DFT results

When a neutral Pt vacancy (next to 7 Ni and 5 Pt) in Pt7Ni5 (P2/m) (24-atom cell) is calculated with HSE06 (remark: doubtful: the cells may be in different spin or electronic states, so their differences needn't come from the stated change), the density of electronic states g(E) within roughly 0.4 eV on either side of the Fermi level is 0.422 states/eV per atom, the spin polarization near the Fermi level is -18.59 %, the net spin magnetization integrated over the cell is 14.99 μ_B and the maximum local spin moment is 1.356 μ_B.
When a substitutional carbon impurity at the nitrogen site (CN) (site 3 of 4) in ordered Hf₀.₈₇₅Zr₀.₁₂₅N (P-1) (1 in 16) is calculated with r2SCAN, the unit-cell edge length a is 3.210 Å, the lattice constant b is 7.179 Å, the c-axis length is 8.501 Å, the doped-site bond distance d_avg, averaged over the 6 nearest neighbours is 2.248 Å and the relative change in volume per atom is 0.511 %.
We ran r2SCAN on MgCd₃Zn₂Te₂S₄ (Cm) and found that its average volume per atom is 25.8 Å3/atom.
When a substitutional calcium impurity at the magnesium site (CaMg) in NaMgSb (P4/nmm) (1 in 16) is calculated with HSE12, the calculated largest gap near E_F is 1.801 eV and the calculated HOMO-LUMO gap is 1.801 eV.
When Cd₂Zn₄S₅Se (Pm) is calculated with DD-RSH-CAM, the calculated largest gap near E_F is 3.155 eV and the calculated HOMO-LUMO gap is 3.155 eV.
We ran PBEsol on Fe₁₃Sn₂Ge (P4/mmm) and found that its enthalpy of formation is -0.01 eV per atom.
When neutral zirconium on the niobium site (ZrNb) in Zr₄NbN₄ (I4/m) (36-atom cell, from the pure elements) is calculated with r²SCAN+rVV10 (remark: doubtful: it includes the strain energy of another functional's geometry), the E_f is -0.64 eV.
We ran PBEsol on the (010) facet of TiCu₂ (Cmcm) (4.5 Å film) and found that its work function Φ is 4.59 eV.
When Ni₉HfTi₈ (P31m) is calculated with PBEsol, the enthalpy of formation is -0.38 eV per atom.
When the (110) facet of Rh₃Pd (P4/mmm) (5.7 Å film) is calculated with r2SCAN, the average nearest-neighbor distance is 2.633 Å, the slab thickness between the outermost nuclei is 3.857 Å and the minimum nearest-neighbour distance is 2.594 Å.
When a substitutional phosphorus impurity at the sulfur site (PS) (site 4 of 4) in Pt₅S₄Se₃Te₃ (P1) (1 in 8) is calculated with r²SCAN+D3(BJ), the unit-cell edge length a is 3.760 Å, the lattice constant b is 6.342 Å, the c-axis length is 13.99 Å, the doped-site bond distance d_avg, averaged over the 3 nearest neighbours is 2.435 Å and the relative change in volume per atom is -1.584 %.
We ran SevenNet-0 (machine-learned potential) on LaInO (P4/nmm) and found that its enthalpy of formation is -2.17 eV per atom.
We ran r²SCAN+D3(BJ) on a neutral sulfur self-interstitial (Sᵢ) in ordered InSe₀.₅S₀.₅ (P6₃mc) (48-atom cell) and found that its maximum host-atom displacement is 1.392 Å.
We ran PBEsol on a substitutional cobalt impurity at the beryllium site (CoBe) in zinc-blende beryllium sulphide (F-43m) (1 in 27) and found that its substitutional energy is 2.37 eV.
We ran DD-r²SCANH on a substitutional carbon impurity at the arsenic site (CAs) (site 1 of 2) in CaAsSe₃ (P1) (1 in 6) and found that its net spin magnetization integrated over the cell is 1 μ_B and its maximum local spin moment is 0.277 μ_B.
We ran DD-RSH-CAM on CsB3H8 (Cmcm) and found that its calculated largest gap near E_F is 9.042 eV and its calculated HOMO-LUMO gap is 9.042 eV.